| Compound | System | Functional | Remark | Result |
|---|---|---|---|---|
| a single N adatom on Ni(100) | - | transition-state theory on r²SCAN+rVV10 with RPBE's prefactor | this method missed its lab check on barriers | rate constant k_hop(25 °C) per path, easiest direction 1.4e-15 s⁻¹; rate constant k_hop(100 °C) per path, easiest direction 4.9e-10 s⁻¹; rate constant k_hop(250 °C) per path, easiest direction 0.0010 s⁻¹; rate constant k_hop(400 °C) per path, easiest direction 3.3 s⁻¹ |
| isolated slab with 6 metal-atom layers built from bulk ferroelectric Pca21 ZrO2 in the (001) orientation | [001] polar axis, 1×2 in-plane supercell, 1 extra O²⁻ on the positive surface and 1 missing from the negative surface per 53 Å² | r²SCAN+rVV10 | not checked against measurements; it may have no barrier to the lower form; only metastable | interlayer relaxation between cation layers 2 and 3 relative to the bulk (numbered from the positive polar surface) -1.4 %; interlayer relaxation between cation layers 4 and 5 relative to the bulk (numbered from the positive polar surface) 0.3 %; interlayer relaxation between cation layers 5 and 6 relative to the bulk (numbered from the positive polar surface) 7.0 % |